First-principles data

DFT (r2SCAN) gives Rh6ZnIn5 (Cmmm, #65) a volume of 15.9 Å³/atom. r2SCAN+rVV10 shifted to the HSE06 gap predicts that C7H5Br2NO (P212121, #19) has a refractive index at long wavelengths of 1.81, an electronic permittivity of 3.27, a refractive index at 589 nm of 1.85, a birefringence at long wavelengths of 0.189, a birefringence at 589 nm of 0.214 and a Abbe number of 25. DFT (r2SCAN) gives Sc3Ag4Al2 (C2/m, #12) a nearest neighbours (Ag–Al) of 2.58 Å and a nearest neighbours (Sc–Ag) of 3.00 Å. DFT (r2SCAN) predicts that Ba2Zn4Ge3Bi (P-4m2, #115) has a volume of 23.3 Å³/atom.